DFT results

Task: estimate the r2SCAN result for the complex formed by Si-site vanadium and C on the Si site in 4H-silicon carbide (4H polytype, charge 0, C1 symmetry, local vibrational mode: the highest of 6, mostly of atoms other than the defect's C, in a phonon gap).
Answer: fractional contribution to the mode kinetic energy from one C neighbor 1.67 Å from the defect's C 0.34, fractional contribution to the mode kinetic energy from one C neighbor 1.68 Å from the defect's C 0.13, fractional contribution to the mode kinetic energy from one C neighbor 1.69 Å from the defect's C 0.09, fraction of the mode's kinetic energy localized on the defect's C atom 0.06 and fractional contribution to the mode kinetic energy from one C neighbor 1.63 Å from the defect's C 0.04